First-principles data

Crystal & Case & Method & Remark & QCC C_Q for In-115 [MHz] & Electric field gradient asymmetry parameter \\
\hline
non-crystalline InGaZnO₄ & In atom (bonded to 7 O; to 6 O without the defect; 3.73 Å from the defect) at an O vacancy holding two H (charge 0; as two H on metals; the missing O was bonded to 1 In and 2 Ga; nearest metals Ga at 2.0 Å, Ga at 2.0 Å, In at 2.4 Å, Zn at 2.9 Å and Zn at 3.0 Å) & DFT (r2SCAN) & such values missed their lab check, which had only other elements; a learned potential made the glass & 90 & 0.84 \\